Simulation summary

According to HSE06-D3(BJ)//r2SCAN+rVV10, the reaction O-[C6H11]* + HfCl4 → O-HfCl3* + [C6H11]Cl at a full inhibitor layer of 3-hexyne (bound by hexyne + H* → C6H11*; 2.8 per nm²) on Cu2O(100) slab with 5.6 bridge-bonded OH per nm² (native Cu oxide model) (1.43 nm² cell) (remark: not checked against measurements; a higher saddle may lie on the way; an unconfirmed saddle) has an ETS − E(separated reactants) of 2.14 eV and a reaction barrier from the adsorbed state of 3.53 eV.
According to transition-state theory on rev-vdW-DF2//r2SCAN+rVV10, the reaction [C6H5N]H* + Y(MeCp)3 → [C6H5N]Y(MeCp)2* + MeCpH (Y(MeCp)3 = tris(methylcyclopentadienyl)yttrium) at a full inhibitor layer of aniline (bound by aniline → C6H6N* + ½ H2; 4.5 per nm²) on bare TiN(100) (1.78 nm² cell, gas at 10 Pa) (remark: not checked against measurements; from a constrained structure, not a true saddle; with estimated vibrations) has a log10 of the rate constant from the adsorbed state in s⁻¹ at 250 °C of -39.6.
At the transition-state theory on HSE06-D3(BJ)//r2SCAN+rVV10 level, MoCl5 adsorbed on a full inhibitor layer of pinacolborane (bound by HBpin + H* → BC6H12O2* + H2; 2.7 per nm²), less one molecule per cell, on amorphous Al2O3 with 7.2 OH per 100 Å² of surface (1.11 nm² cell, gas at 10 Pa) (remark: not checked against measurements; one patch of a glass that a learned potential made; the slab has a lower form; with estimated vibrations) shows a log10 of the equilibrium site occupancy (fraction of sites) by the intact molecule at 400 °C, neglecting reactions of -4.3.
At the transition-state theory on rev-vdW-DF2//r2SCAN+rVV10 level, the reaction Si(nPr)(OMe)3 → C6H15O3Si* + H* (by C-H scission; Si(nPr)(OMe)3 = trimethoxy(propyl)silane) on bare Co(0001) (1.47 nm² cell, gas at 10 Pa) (remark: this method missed its lab check on sticking probabilities; assumes that the H is carried off) shows a base-10 logarithm of the per-site net rate in s⁻¹ at 150 °C, assuming no competing reactions of 2.3, a base-10 logarithm of the per-site net rate in s⁻¹ at 250 °C, assuming no competing reactions of 1.2, a base-10 logarithm of the per-site net rate in s⁻¹ at 350 °C, assuming no competing reactions of 0.5 and a base-10 logarithm of the per-site net rate in s⁻¹ at 450 °C, assuming no competing reactions of 0.1.
At the transition-state theory on optB88-vdW//r2SCAN+rVV10 level, the reaction RuCpEt(CO)2 → Ru(C5H5)Et(CO)* + CO (RuCpEt(CO)2 = dicarbonyl(cyclopentadienyl)(ethyl)ruthenium) at a full inhibitor layer of bis(dimethylamino)dimethylsilane (bound by SiMe2(NMe2)2 + H* → SiC4H12N* + C2H7N; 2.1 per nm²) on amorphous SiO2 with 4.1 OH per 100 Å² of surface (1.45 nm² cell, gas at 10 Pa) (remark: not checked against measurements; from a constrained structure, not a true saddle; one patch of a glass that a learned potential made; the slab has a lower form; with estimated vibrations) shows a log10 of the rate constant from the adsorbed state in s⁻¹ at 250 °C of -13.2.
According to r2SCAN+rVV10, the reaction N-H* + RuCp2 → N-Ru(C5H5)* + CpH (RuCp2 = bis(cyclopentadienyl)ruthenium) on Si(100)-(2×1) surface with one NH2 and one H per dimer and all NH2 groups aligned on one side of the row (1.18 nm² cell) has a Ru–N bond length of the newly formed bond in the product of 1.92 angstrom.
According to transition-state theory on rev-vdW-DF2//r2SCAN+rVV10, the reaction [C4H9S]* + Ru(chd)(CO)3 → [C4H9S]Ru(chd)(CO)2* + CO (Ru(chd)(CO)3 = tricarbonyl(1,3-cyclohexadiene)ruthenium) at a full inhibitor layer of butanethiol (bound by BuSH → C4H9S* + ½ H2; 6.1 per nm²), less one molecule per cell, on clean Cu(111) surface (1.48 nm² cell, gas at 10 Pa) (remark: not checked against measurements; from a constrained structure, not a true saddle; the final products' energy is unknown; with estimated vibrations) has a base-10 logarithm of the per-site net rate in s⁻¹ at 150 °C, assuming no competing reactions of -36.6, a base-10 logarithm of the per-site net rate in s⁻¹ at 250 °C, assuming no competing reactions of -30.0 and a base-10 logarithm of the per-site net rate in s⁻¹ at 350 °C, assuming no competing reactions of -25.4.
At the transition-state theory on optB88-vdW//r2SCAN+rVV10 level, the reaction Mo(NtBu)2(NMe2)2 → Mo(NtBu)(NMe2)2* + NtBu* (Mo(NtBu)2(NMe2)2 = bis(tert-butylimido)bis(dimethylamido)molybdenum) at a full inhibitor layer of aniline (bound by aniline → C6H6N* + ½ H2; 2.7 per nm²) on clean W(110) surface (1.48 nm² cell, gas at 10 Pa) (remark: not checked against measurements; from a constrained structure, not a true saddle; with estimated vibrations) shows a log10 of the rate constant from the adsorbed state in s⁻¹ at 250 °C of -38.5.
According to rev-vdW-DF2//r2SCAN+rVV10, the reaction CoCp2 → C10H9Co* + H* (by C-H scission; CoCp2 = bis(cyclopentadienyl)cobalt) at a full inhibitor layer of acetic acid (bound by AcOH → C2H3O2* + ½ H2; 7.6 per nm²), less one molecule per cell, on clean Ru(0001) surface (1.57 nm² cell) (remark: not checked against measurements) has an ETS − E(separated reactants) of 1.86 eV, a reaction barrier from the adsorbed state of 2.20 eV, an inhibitor-induced shift in transition-state energy (inhibited minus uninhibited surface, each at its best site) of 3.29 eV and a reaction energy before product desorption, relative to the separated reactants of 1.73 eV.
According to transition-state theory on ωB97M-V//r2SCAN+rVV10, tetrakis(ethylmethylamido)hafnium adsorbed on amorphous HfO2 with 6.7 F per nm² (1.19 nm² cell, gas at 10 Pa) (remark: not checked against measurements; crowded by its periodic images; one patch of a glass that a learned potential made; the slab has a lower form) has a log10 of the equilibrium site occupancy (fraction of sites) by the intact molecule at 250 °C, neglecting reactions of 0.0.
According to r2SCAN+rVV10, the reaction MoCl5 → MoCl4* + Cl* at a full inhibitor layer of butyltrihydroxysilane (bound by Si(nBu)(OH)3 → SiC4H11O3* + ½ H2; 5.2 per nm²) on clean Mo(110) surface (1.54 nm² cell) (remark: includes a rearrangement of the surface; the inhibitors move aside, over an unknown barrier; the reference layer relaxed to a lower form) has a net Bader charge of the reacting Cl atom at the TS of -0.67 e.
At the transition-state theory on optB88-vdW//r2SCAN+rVV10 level, the reaction N-H* + Ru(dmbd)(CO)3 → N-Ru(CO)3(dmbd·H)* (Ru(dmbd)(CO)3 = tricarbonyl(2,3-dimethylbutadiene)ruthenium) on β-Si3N4(0001) with a mixed termination of Si-H at 6.0 nm⁻² and NH at 6.0 nm⁻² (1.50 nm² cell, gas at 10 Pa) (remark: r2SCAN+rVV10 missed its lab check on sticking probabilities; a lower path may exist; with estimated vibrations) shows a base-10 logarithm of the per-site net rate in s⁻¹ at 150 °C, assuming no competing reactions of -29.8, a base-10 logarithm of the per-site net rate in s⁻¹ at 250 °C, assuming no competing reactions of -24.3, a base-10 logarithm of the per-site net rate in s⁻¹ at 350 °C, assuming no competing reactions of -20.5 and a base-10 logarithm of the per-site net rate in s⁻¹ at 450 °C, assuming no competing reactions of -17.8.
At the transition-state theory on rev-vdW-DF2//r2SCAN+rVV10 level, bis(ethylcyclopentadienyl)ruthenium adsorbed on a full inhibitor layer of aniline (bound by aniline → C6H6N* + H*; 2.7 per nm²) on NiSi(010) without adsorbates, in the Pnma convention that takes b as the shortest axis (1.13 nm² cell, gas at 10 Pa) (remark: not checked against measurements; the slab has a lower form; with estimated vibrations) shows a log10 of the equilibrium site occupancy (fraction of sites) by the intact molecule at 250 °C, neglecting reactions of -6.5.
At the ωB97M-V//r2SCAN+rVV10 level, the reaction O-H* + Ru(EtCp)(dmpd) → O-Ru(EtCp)* + Hdmpd (Ru(EtCp)(dmpd) = (2,4-dimethylpentadienyl)(ethylcyclopentadienyl)ruthenium) on hydroxylated m-ZrO2(-111) surface (4.5 bridging OH/nm²) (1.33 nm² cell) (remark: r2SCAN+rVV10 missed its lab check on barriers) shows a reaction barrier from the adsorbed state of 1.62 eV and an ETS − E(separated reactants) of 0.47 eV.
At the r2SCAN+rVV10 level, the reaction O-H* + Hf(NO3)4 → O-Hf(NO3)3* + HNO3 on wurtzite-structure (B4) CoO(0001) with 5.7 bridging OH per nm², standing in for the native oxide of cobalt (1.40 nm² cell) (remark: this method missed its lab check on barriers; a lower path may exist) shows an ETS − E(separated reactants) of -1.62 eV.
At the transition-state theory on rev-vdW-DF2//r2SCAN+rVV10 level, the reaction O-H* + HfCl4 → O-HfCl3* + HCl at a full inhibitor layer of butanethiol (bound by BuSH + OH* → C4H9S* + H2O; 5.5 per nm²), less one molecule per cell, on hydroxylated wurtzite ZnO(0001), with 5.6 bridging OH per nm² (1.44 nm² cell, gas at 10 Pa) (remark: not checked against measurements; from a constrained structure, not a true saddle; the polar slab has an unscreened field; the top may be a constrained point on the way into the layer; with estimated vibrations) shows an Arrhenius activation energy referenced to the adsorbed state at 250 °C of 0.56 eV, a log10 of the rate constant from the adsorbed state in s⁻¹ at 250 °C of 7.7 and a log10 of the reaction probability per impingement at T = 250 °C of -7.1.